Calculated properties

ωB97M-V//r2SCAN+rVV10 gives (dimethylamino)trimethylsilane adsorbed on hydroxylated α-cristobalite SiO2(101) (4.9 single silanols/nm²) (in-plane cell area 1.63 nm²) (remark: not checked against measurements) a molecular adsorption energy (negative if bound) of -0.98 eV.